DFT-r2SCAN gives ordered Cs₀.₅Rb₁.₅PdTe₂ (C2, monoclinic) a mean distance from Cs to its 17 nearest neighbours of 4.186 Å and a mean distance from Rb to its 17 nearest neighbours of 4.180 Å.